Simulation summary

At the DFT (r2SCAN) level, the (211) surface plane of Nb3Sb2Te5 (I-43m, no. 217) (remark: may be polar) shows a surface energy σ of 0.87 J/m².
According to r2SCAN+rVV10, the (001) surface of LiZr2Te4 (P2/m) has a surface energy σ of 0.33 J/m².